First-principles data

When tris(dimethylamino)silane adsorbed on a full inhibitor layer of aniline (bound by aniline → C6H6N* + ½ H2; 2.0 per nm²), less one molecule per cell, on bare W(110) (1.48 nm² cell) is calculated with r²SCAN+rVV10 (remark: not checked against measurements), the molecular E_ads, negative for exothermic adsorption is -1.74 eV.
When butanethiol adsorbed on amorphous SiO2 surface with an OH density of 4.1 nm⁻² (1.45 nm² surface unit cell) is calculated with r²SCAN+rVV10 (remark: not checked against measurements; one patch of a glass that a learned potential made; the slab has a lower form), the molecular E_ads, negative for exothermic adsorption is -0.94 eV.
When H2 adsorbed on amorphous Si3N4 with 4.3 NH2 and 4.3 NH per nm², carrying the product of N-H* + WCl5 → N-WCl4* + HCl (1.16 nm² cell) is calculated with ωB97M-V//r²SCAN+rVV10 (remark: not checked against measurements; one patch of a glass that a learned potential made; the slab has a lower form), the molecular E_ads, negative for exothermic adsorption is -0.09 eV.
We ran optB88-vdW//r²SCAN+rVV10 on tetrakis(dimethylamido)hafnium adsorbed on a full inhibitor layer of ethanol (bound by EtOH → C2H5O* + ½ H2; 6.7 per nm²), less one molecule per cell, on bare TiN(100) surface (1.78 nm² surface unit cell) (remark: not checked against measurements) and found that its molecular E_ads, negative for exothermic adsorption is -0.90 eV.
When bis(ethylcyclopentadienyl)ruthenium adsorbed on a full inhibitor layer of (dimethylamino)trimethylsilane (bound by SiMe3(NMe2) + H* → SiC3H9* + C2H7N; 2.7 per nm²), less one molecule per cell, on amorphous Al2O3 surface with an OH density of 7.2 nm⁻² (1.11 nm² surface unit cell) is calculated with r²SCAN+rVV10 (remark: not checked against measurements; one patch of a glass that a learned potential made; the slab has a lower form), the molecular E_ads, negative for exothermic adsorption is -0.92 eV.
When TiCl4 adsorbed on amorphous HfO2 surface with an OH density of 6.7 nm⁻² (1.19 nm² surface unit cell) is calculated with HSE06-D3(BJ)//r²SCAN+rVV10 (remark: not checked against measurements; includes a surface proton's move; one patch of a glass that a learned potential made; the adsorbed molecule has a nearly broken bond), the molecular E_ads, negative for exothermic adsorption is -2.45 eV.
When tetrakis(tert-butoxo)hafnium adsorbed on a full inhibitor layer of butanal (bound by butanal → C4H7O* + ½ H2; 3.8 per nm²) on bare Ru(0001) (1.57 nm² cell) is calculated with optB88-vdW//r²SCAN+rVV10 (remark: not checked against measurements), the molecular E_ads, negative for exothermic adsorption is -1.38 eV.
When HfCl4 adsorbed on a full inhibitor layer of butylphosphonic acid (bound by BuPO3H2 + OH* → PC4H10O3* + H2O; 3.4 per nm²) on amorphous TiO2 with 4.1 OH per nm² (1.46 nm² cell) is calculated with r²SCAN+rVV10 (remark: not checked against measurements; one patch of a glass that a learned potential made), the molecular E_ads, negative for exothermic adsorption is -1.61 eV.
We ran r²SCAN+rVV10 on butylphosphonic acid adsorbed on amorphous Ta2O5 surface with an OH density of 4.7 nm⁻² (1.27 nm² surface unit cell) (remark: not checked against measurements; one patch of a glass that a learned potential made; the slab has a lower form) and found that its molecular E_ads, negative for exothermic adsorption is -2.28 eV.
We ran rev-vdW-DF2//r²SCAN+rVV10 on MoOF4 adsorbed on a full inhibitor layer of aniline (bound by aniline → C6H6N* + ½ H2; 2.6 per nm²), less one molecule per cell, on bare Mo(110) (1.54 nm² cell) (remark: not checked against measurements) and found that its molecular E_ads, negative for exothermic adsorption is -4.25 eV.